Computed values

rhodium deposition on rhodium (111) via thermal ALD half-cycles of Rh(acac)(1,5-cod) and (CH3)2NNH2, doses: 10 Pa for 2 s then 100 Pa for 10 s, with 5 s purges, acac: acetylacetonate, cod: 1,5-cyclooctadiene | a mean-field microkinetic model on rev-vdW-DF2 (worse than guessing on published processes) (remark: this model missed its lab check; the model has no sink for the precursor's carbon, so any that stays limits growth; no growth of Rh, with solid C favoured; that may be false, as this functional puts deposition too far uphill) | net Rh growth per cycle (100 °C) 0.00 atoms/nm² | net Rh growth per cycle (200 °C) 0.00 atoms/nm² | net Rh growth per cycle (300 °C) 0.00 atoms/nm² | net Rh growth per cycle (400 °C) 0.077 atoms/nm²